Computed values

Q: What does r²SCAN+rVV10 give for trigonal MgI2(0001) on orthorhombic KCuO2(010), coincidence cell 2?
A: The work of separation per unit area is 0.131 J/m^2, the shortest nearest-neighbour distance across the interface is 3.44 Å and the interfacial dipole is 0.224 eV.

Task: estimate the r²SCAN+rVV10 result for trigonal Ti6O(10-10) on rutile IrO2(101).
Answer: work of separation per unit area 6.55 J/m^2, shortest nearest-neighbour distance across the interface 1.89 Å and junction contact potential -2.12 eV

Q: What does r²SCAN+rVV10 give for Fm-3m Ag(100) on I-43m Li3NbO4(100) (remark: this method failed a lab check: work of separation)?
A: The work of separation per unit area is 0.737 J/m^2.

Q: What does r²SCAN+rVV10 give for orthorhombic PtGe(001) on cubic TiN(100)?
A: The work of separation per unit area is 1.27 J/m^2, the shortest nearest-neighbour distance across the interface is 2.02 Å and the junction contact potential is 1.97 eV.

Task: estimate the r²SCAN+rVV10 result for orthorhombic Pd2B(010) on orthorhombic BaSi2O5(100) (remark: this method failed a lab check: work of separation).
Answer: work of separation per unit area 0.796 J/m^2

Q: What does r²SCAN+rVV10 give for WC-type MoP(10-11) on monoclinic As2Se3(010) (remark: this method failed a lab check: work of separation)?
A: The work of separation per unit area is 1.20 J/m^2.

Task: estimate the r²SCAN+rVV10 result for two-layer Zr2AsTe2 (remark: this method failed a lab check: work of separation).
Answer: separation energy per unit area 0.359 J/m^2

Task: estimate the r²SCAN+rVV10 result for cubic ZrB12(111) on monoclinic NbAs2(10-1).
Answer: work of separation per unit area 2.18 J/m^2, shortest nearest-neighbour distance across the interface 2.07 Å and junction contact potential 0.305 eV